Simulation summary

WC gives GaO (0 0 1) (space group P4_12_12) (13.5 Å slab) (remark: doubtful: it includes the strain energy of another functional's geometry) a specific surface energy of 1.64 J/m^2.

SevenNet-0 (machine-learned potential) predicts that LiNaO4Se (1 0 0) (space group I-4) (5.3 Å slab) has a specific surface energy of 0.24 J/m^2.

BEEF-vdW predicts that the (100) surface of BaRuZnP (space group P4/nmm) (5.9 Å film) (remark: doubtful: it includes the strain energy of another functional's geometry) has a specific surface energy of 0.90 J/m^2.

r2SCAN meta-GGA gives the (001) surface of Ba3Ag2Zn4 (space group C2/m) (8.9 Å film) a specific surface energy of 0.52 J/m^2.

TM gives IO6PtRb (11-20) (space group P312) (10.4 Å slab) (remark: doubtful: it includes the strain energy of another functional's geometry) a specific surface energy of 1.05 J/m^2.

PET-OMat-S (machine-learned potential) predicts that C2V3 (0001) (space group R-3c) (4.6 Å slab) has a specific surface energy of 3.04 J/m^2.

rev-vdW-DF2 gives the (101) surface of La3W2N6 (space group I4/mmm) (3.9 Å film) (remark: doubtful: it includes the strain energy of another functional's geometry) a specific surface energy of 1.63 J/m^2.

r2SCAN meta-GGA gives Ga3GeLa3 (0 1 0) (space group Imm2) (4.4 Å slab) a specific surface energy of 1.17 J/m^2.

DFT (PBEsol) gives Co5Pd (10-10) (space group P-3m1) (4.4 Å slab) a specific surface energy of 2.51 J/m^2.

BEEF-vdW gives Sc2Te3 (0 1 0) (space group Immm) (11.5 Å slab) (remark: doubtful: it includes the strain energy of another functional's geometry) a specific surface energy of 0.27 J/m^2.

DFT-LDA predicts that the (001) surface of Cs2ZrCl4Br2 (space group C2/m) (12.2 Å film) (remark: doubtful: it includes the strain energy of another functional's geometry) has a specific surface energy of 0.08 J/m^2.

r2SCAN+SOC gives the (0001) surface of Nb3W (space group R-3m) (5.6 Å film) (remark: doubtful: it includes the strain energy of another functional's geometry) a specific surface energy of 2.84 J/m^2.

DFT-LDA gives BrCl6Cs2Cu (1 0 0) (space group I4/mmm) (7.5 Å slab) (remark: doubtful: it includes the strain energy of another functional's geometry) a specific surface energy of 0.20 J/m^2.

r2SCAN meta-GGA gives CNb2Ti (10-10) (space group P6_3/mmc) (10.6 Å slab) a specific surface energy of 2.67 J/m^2.

HSE06 hybrid DFT gives the (100) surface of BaPdGeSi2 (space group I4mm) (4.4 Å film) (remark: doubtful: it includes the strain energy of another functional's geometry) a specific surface energy of 0.81 J/m^2.

r2SCAN+rVV10 gives MgPb2S3 (0 1 0) (space group Immm) (11.5 Å slab) a specific surface energy of 0.28 J/m^2.

OFR2 gives the (001) surface of Ta2WGe3Si3 (space group C2) (19.8 Å film) (remark: doubtful: it includes the strain energy of another functional's geometry) a specific surface energy of 1.94 J/m^2.

MS-B86bl gives NbO8Ti2V (0 1 0) (space group Imm2) (9.8 Å slab) (remark: doubtful: it includes the strain energy of another functional's geometry) a specific surface energy of 0.39 J/m^2.

HSE06 hybrid DFT predicts that AcBr2I (0 0 1) (space group Cmcm) (9.5 Å slab) has a specific surface energy of 0.11 J/m^2.

r2SCAN meta-GGA predicts that the (010) surface of Na2ZrSe3 (space group C2/m) (17.9 Å film) (remark: doubtful: it includes the strain energy of another functional's geometry) has a specific surface energy of 0.75 J/m^2.

r2SCAN meta-GGA gives C3La2MoW (0 1 0) (space group Cm) (5.1 Å slab) a specific surface energy of 1.63 J/m^2.

DFT (PBEsol) predicts that Al2GaMg2 (1 0 0) (space group P2/m) (13.0 Å slab) has a specific surface energy of 0.88 J/m^2.

r2SCAN+SOC gives AlAu (1 0 1) (space group P4/nmm) (8.8 Å slab) a specific surface energy of 1.18 J/m^2.

DFT (PBEsol) predicts that AlPt2Ti (1 1 0) (space group P4/mmm) (4.0 Å slab) has a specific surface energy of 2.00 J/m^2.

r2SCAN meta-GGA gives the (010) surface of Cs2PdAuO4 (space group Amm2) (5.2 Å film) a specific surface energy of 0.15 J/m^2.

DFT-LDA gives Ag3Cu7 (1 0 1) (space group P4/mmm) (11.2 Å slab) (remark: doubtful: it includes the strain energy of another functional's geometry) a specific surface energy of 1.71 J/m^2.

DFT (PBEsol) predicts that CN2NbTa2 (11-20) (space group P3m1) (4.4 Å slab) has a specific surface energy of 3.27 J/m^2.

PET-OMat-S (machine-learned potential) gives MnRu6V5 (0 1 0) (space group Cmmm) (6.3 Å slab) (remark: not the ground state) a specific surface energy of 2.46 J/m^2.

HSE06 hybrid DFT predicts that Cd4HgS5 (1 0 0) (space group Imm2) (8.3 Å slab) has a specific surface energy of 0.35 J/m^2.

r2SCAN meta-GGA gives GeTiV (0 0 1) (space group Pnma) (12.0 Å slab) a specific surface energy of 2.48 J/m^2.

DFT-LDA predicts that CdHg4S2Se3 (1 0 0) (space group I-4m2) (8.5 Å slab) (remark: doubtful: it includes the strain energy of another functional's geometry) has a specific surface energy of 0.41 J/m^2.

r2SCAN meta-GGA predicts that GaLa3Zn2 (1 0 0) (space group Cmmm) (5.2 Å slab) has a specific surface energy of 0.86 J/m^2.